Calculated properties

Q: What does HSE06 give for a Si vacancy near the interface of coherently strained Si0.75Ge0.25 on a Si(001) substrate (3.4 Å deep in Si0.75Ge0.25, measured from interface 1, 4-fold coordinated by Si) (remark: one site in one model; one charge is only metastable; a nearby site is lower; a lower state of another sort isn't counted; this method missed its lab check)?
A: The vertical charge transition level above the Si0.75Ge0.25 VBM (charge +1 → 0) is 0.01 eV, the ionic relaxation energy in charge state 0 after a vertical transition from charge state +1 is 0.21 eV and the ΔQ (+1/0) is 4.8 amu^½ Å.